Computed values

With rev-vdW-DF2, we obtain for Nb(CH3NCH2) on the Si-terminated (10-12) surface of NbSi2 a shortest Nb–Si bond length between adsorbate and surface of 2.58 angstrom, a nearest-neighbour distance from adsorbate Nb to surface Nb of 3.05 angstrom, a shortest C–Si bond length between adsorbate and surface of 1.95 angstrom, a longest carbon-hydrogen bond length in the adsorbate of 1.11 angstrom, an internal Nb-N bond length of the adsorbate of 2.00 angstrom and a longest carbon-nitrogen bond length in the adsorbate of 1.47 angstrom.